Simulation summary

trigonal SnGe7Si4 [P3m1, No. 156], neutral Si(Ge) center (site 4 of 7), 48-atom cell by PBEsol -> mean outward NN displacement Δr around the defect -0.039 angstrom, displacement d_max of the most displaced host atom 0.046 angstrom
rhombohedral MoAl5 [R-3c, No. 167], neutral V(Mo) center, 48-atom cell by r2SCAN -> mean outward NN displacement Δr around the defect -0.001 angstrom, displacement d_max of the most displaced host atom 0.081 angstrom
rutile VO2 [P42/mnm, No. 136], neutral v(V) center, 24-atom cell by PBEsol -> mean outward NN displacement Δr around the defect 0.117 angstrom, displacement d_max of the most displaced host atom 0.294 angstrom
rhombohedral CoNiSi4 [R-3m, No. 166], neutral V(Si) center (10-fold site), 24-atom cell by PBEsol -> mean outward NN displacement Δr around the defect -0.003 angstrom, displacement d_max of the most displaced host atom 0.022 angstrom
trigonal Pt4TeS3Se4 [P3, No. 143], neutral Pt(Se) center (site 2 of 2), 36-atom cell by PBEsol -> mean outward NN displacement Δr around the defect -0.069 angstrom, displacement d_max of the most displaced host atom 0.183 angstrom
tetragonal Ag3Au5 [I4/mmm, No. 139], neutral V(Au) center (next to 4 Ag and 8 Au), 32-atom cell by PBEsol -> mean outward NN displacement Δr around the defect -0.049 angstrom, displacement d_max of the most displaced host atom 0.090 angstrom
Si2CGe [P3m1], neutral C vacancy, under +2% of biaxial strain in the (0001) plane (on the ordered crystal's own axes), 36-atom cell by PBEsol -> mean outward NN displacement Δr around the defect -0.243 angstrom, displacement d_max of the most displaced host atom 1.452 angstrom
rhombohedral CdZnTe2 [R3m, No. 160], neutral V(Te) center (next to 3 Cd and 1 Zn), 28-atom cell by PBE -> mean outward NN displacement Δr around the defect -0.386 angstrom, displacement d_max of the most displaced host atom 0.776 angstrom
monoclinic ScGaN2 [Cm, No. 8], neutral Sc(Ga) center, under +1% of biaxial strain in the (11-20) plane, 32-atom cell by PBE -> mean outward NN displacement Δr around the defect 0.093 angstrom, displacement d_max of the most displaced host atom 0.124 angstrom
tetragonal YSc2InN4 [I-4m2, No. 119], neutral V(Y) center, 32-atom cell by PBEsol -> mean outward NN displacement Δr around the defect 0.073 angstrom, displacement d_max of the most displaced host atom 0.120 angstrom
monoclinic GeSi5N8 [Pm, No. 6], neutral V(N) center (site 8 of 8), 28-atom cell by PBE -> mean outward NN displacement Δr around the defect -0.087 angstrom, displacement d_max of the most displaced host atom 0.260 angstrom
TiSiO4 [Cmmm], neutral Ti vacancy, 24-atom cell by PBE -> mean outward NN displacement Δr around the defect 0.105 angstrom, displacement d_max of the most displaced host atom 0.241 angstrom